2H-MoS2 (P6_3/mmc), Ge_S by DD-RSH-CAM => nearest-neighbour Ge–Mo distance, charge state 0 2.55 Å, displacement of Ge from the lattice site in charge state 0 0.34 Å, nearest-neighbour Ge–Mo distance, charge state -1 2.53 Å, displacement of Ge from the lattice site in charge state -1 0.21 Å
2H-MoTe2 (P6_3/mmc), Ge_Te by hybrid DFT (HSE06) => nearest-neighbour Ge–Mo distance, charge state 0 2.52 Å, displacement of Ge from the lattice site in charge state 0 0.66 Å
2H-MoSe2, Ge_Se by DD-RSH-CAM => nearest-neighbour Ge–Mo distance, charge state 0 2.47 Å, displacement of Ge from the lattice site in charge state 0 0.05 Å